[r²SCAN] orthorhombic Al₅As₂P₃ (Imm2), under an applied pressure of 1 GPa: longest distance from As to its first shell of neighbours = 2.442 Å, change in volume = -1.142 %
[r²SCAN] TaMoAs2 (Imm2), -1% biaxial strain in the (100) plane: longest distance from As to its first shell of neighbours = 2.593 Å, strain normal to the (100) plane = 0.841 %
[r²SCAN] monoclinic As₂In₄NP (Cm), +1% strain applied along the [001] axis: longest distance from As to its first shell of neighbours = 2.704 Å, mean transverse strain = -0.292 %
[HSE06] triclinic AsGa₄In₂NP₄ (P1), +1% equibiaxial strain in (100): longest distance from As to its first shell of neighbours = 2.646 Å, strain normal to the (100) plane = -0.753 %
[r²SCAN] orthorhombic AsLa₂P₄Sc₃ (Imm2): longest distance from As to its first shell of neighbours = 2.982 Å
[PBEsol] orthorhombic Ag₂AsS₃ (Imm2), -4.5% equibiaxial strain in (100): longest distance from As to its first shell of neighbours = 2.399 Å, strain normal to the (100) plane = 3.207 %
[r²SCAN] orthorhombic Al₄As₃N (Amm2), +2% equibiaxial strain in (010): longest distance from As to its first shell of neighbours = 2.502 Å, strain normal to the (010) plane = -1.062 %
[HSE06] orthorhombic AsGa₄PSb₂ (Pmm2), -1.5% strain applied along the [010] axis: longest distance from As to its first shell of neighbours = 2.500 Å, mean transverse strain = 0.323 %
[r²SCAN] orthorhombic Al₃AsNP (Imm2), under an applied pressure of 5 GPa: longest distance from As to its first shell of neighbours = 2.357 Å, change in volume = -4.248 %